DFT results

Ga₃GeIn₄Zn₄ (P1) / DFT-HSE06 (remark: doubtful: the reference from which the result counts may be unsound) / energy relative to the composition-weighted average of ZnInGa and ZnInGe in their C2/m forms -1.462 meV/atom
GaGeIn₂Zn₂ (P1) / SevenNet-l3i5 (machine-learned potential) (remark: doubtful: it relaxed to a cell whose proportions differ from the given one's by over 8%) / energy relative to the composition-weighted average of ZnInGa and ZnInGe in their C2/m forms -0.800 meV/atom